DFT results

Calculations on the band of the antisymmetric deformation of CH3 bonded to Si (6 modes per cell) at the reacting site after the step O-H* + SiMe3(NMe2) → O-SiMe3* + HNMe2 on α-quartz SiO2(10-10) with 7.6 vicinal silanols per nm² (computational cell 1.3 nm² in area) with HSE06-D3(BJ) (remark: not checked against measurements; the product may have lower forms) yield an infrared intensity (per cell, field normal to the surface) of 9.6 km/mol.

Calculations on the band of the symmetric N-C stretch of CH3 bonded to N (the lower in wavenumber of 2 such; one mode per cell) at the reacting site after the step HfCp(NMe2)3 → Hf(C5H5)(NMe2)2* + NMe2* on clean silicon (100) surface with p(2×2) dimer buckling (computational cell 1.2 nm² in area) with r2SCAN+rVV10 (remark: not checked against measurements; the product may have lower forms) yield an infrared intensity (per cell, field normal to the surface) of 3.5 km/mol.